Q: What does VASP (PBEsol, Makov-Payne) give for threefold-coordinated oxygen vacancy adjacent to Nb in HfO2 at Δμ(O) = −2 eV?
A: The trap depth of the first electron is 1.94 eV, the optical ionisation energy of the first captured electron is 2.93 eV and the EB is -0.505 eV.